DFT results

- asymmetric CSL boundary of fcc Ir with an C interstitial, Σ75, 52.2°, (3 -4 0)/(2 -11 10), MLFF-screened site, rank 113 out of 160 counting from the most stable, areal solute concentration 0.9 atoms/nm²: GGA-PBEsol (remark: not checked against measurements) segregation energy, E_seg = E(segregated) − E(most stable site in bulk Ir) -0.28 eV